DFT results

* Na4H3I in Pm-3m, cubic: LDA (remark: doubtful: the cell and its end members may not have kept one structure) enthalpy of mixing ΔH_mix from the Fm-3m end members NaI and NaH 235.5 meV/atom